PET-MAD corrected by r²SCAN, by classical dynamics predicts that Pb3GeO5 [P2_1, No. 4] (remark: an upper limit) has a base-10 logarithm of the oxygen tracer diffusivity D* (or its upper bound) at 1200 K and 2% vacancies on the O sublattice, by MD using a DFT-corrected machine-learning potential of -6.33 cm²/s and a logarithm of the oxygen ion conductivity (or its upper limit) at 1200 K with 2% vacancies on the oxygen sublattice of -1.06 log₁₀ of S/cm.
PET-MAD corrected by r²SCAN, by classical dynamics gives LaTaO4 [C2/c] (element: O, temperature: 1200, vacancies: 2) a base-10 logarithm of the oxygen tracer diffusivity D* (or its upper bound) at 1200 K and 2% vacancies on the O sublattice, by MD using a DFT-corrected machine-learning potential of -6.74 cm²/s, a logarithm of the oxygen ion conductivity (or its upper limit) at 1200 K with 2% vacancies on the oxygen sublattice of -1.35 log₁₀ of S/cm and an Arrhenius activation energy of oxygen diffusivity with 2% of oxygen sites unoccupied from MD simulations using a DFT-corrected machine-learning potential of 0.47 eV.
PET-OMat corrected by r²SCAN, by classical dynamics predicts that Ba2SmSbO6 [Fm-3m, No. 225] (remark: an upper limit) has a base-10 logarithm of the oxygen tracer diffusivity D* (or its upper bound) at 1200 K and 2% vacancies on the O sublattice, by MD using a DFT-corrected machine-learning potential of -6.75 cm²/s and a logarithm of the oxygen ion conductivity (or its upper limit) at 1200 K with 2% vacancies on the oxygen sublattice of -1.98 log₁₀ of S/cm.